DFT (r2SCAN) run on orthorhombic Pd₄BaB (#62), (011) face finished: work function Φ = 2.54 eV
DFT (PBEsol) run on Mo2BC (Cmcm), (010) surface finished: work function Φ = 4.29 eV
DFT (PBEsol) run on cubic RhOsSc₂ (#225), (111) face finished: work function Φ = 3.83 eV
DFT (r2SCAN) run on CaPd2Au3 (P6/mmm), (30-31) surface finished: work function Φ = 4.36 eV
DFT (r2SCAN) run on rhombohedral Mo₂TaTi₂ (#166), (10-11) face finished: work function Φ = 3.52 eV
DFT (r2SCAN) run on monoclinic Ga₂RuNp (#11), (120) face finished: work function Φ = 3.82 eV
DFT (r2SCAN) run on monoclinic RhNb (#10), (20-1) face finished: work function Φ = 4.40 eV
DFT (r2SCAN) run on antiperovskite InPr₃N, (211) face finished: work function Φ = 2.67 eV
DFT (r2SCAN) run on hexagonal ZnNi₃Ti₂ (#194), (11-22) face finished: work function Φ = 4.30 eV
DFT (PBEsol) run on tetragonal dinickel boride (Ni₂B) (#140), (332) face, no spin finished: work function Φ = 5.14 eV
r²SCAN+rVV10 run on monoclinic ZrHf₂O (#9), (010) face finished: work function Φ = 3.76 eV
r²SCAN+rVV10 run on orthorhombic Ni₅Ta (#65), (131) face, no spin finished: work function Φ = 5.07 eV
DFT (r2SCAN) run on OsAl (Pm-3m), (110) surface finished: work function Φ = 4.90 eV
DFT (r2SCAN) run on orthorhombic Ti₂HfN₄ (#63), (130) face finished: work function Φ = 4.26 eV
DFT (r2SCAN) run on orthorhombic Sc₅Ge₄ (#62), (010) face finished: work function Φ = 4.88 eV
DFT (r2SCAN) run on orthorhombic Ir₃HfMg₂ (#65), (132) face finished: work function Φ = 4.44 eV
DFT (r2SCAN) run on orthorhombic RhNiAs (#62), (210) face, no spin finished: work function Φ = 4.92 eV
DFT (r2SCAN) run on orthorhombic PdNbB (#63), (010) face finished: work function Φ = 4.73 eV
r²SCAN+rVV10 run on tetragonal Al₄Nb₂Tm (#139), (101) face finished: work function Φ = 4.57 eV
DFT (r2SCAN) run on hexagonal Ir₃FeEr₂ (#194), (10-10) face finished: work function Φ = 3.67 eV
RPBE run on tetragonal Pd₂Rh (#139), (105) face finished: work function Φ = 4.75 eV
DFT (r2SCAN) run on monoclinic Ni₃SiB (#12), (201) face, no spin finished: work function Φ = 5.00 eV
DFT (r2SCAN) run on tetragonal tantalum phosphide (TaP) (#109), (110) face finished: work function Φ = 3.95 eV
DFT (r2SCAN) run on Sc3Mg3Pt2 (P-62m), (10-10) surface finished: work function Φ = 3.23 eV